Formula  Method  Calculated band gap [eV]
calcium titanate-type MgAl₂O₄  DFT-LDA  5.08